First-principles data

We ran r2SCAN on tetragonal TiSnSi<sub>2</sub>Ge<sub>4</sub> (P-42m) ((1+1) SL) and found that its theoretical energy band gap is 0.24 eV. When epsilon-HfH2 (I4/mmm) is calculated with PBE, the theoretical energy band gap is 0.00 eV.